Computed values

hybrid DFT (HSE06) predicts that Hf-site Mg neighboring Hf-site Ta in hafnium oxide (HfO2) in Pca2_1, orthorhombic (remark: some electrons of Mg_Hf–Ta_Hf(-7) may be the host's own; Mg_Hf–Ta_Hf(-7) may not be converged) has a total magnetic moment in charge state -7 of 0 μB.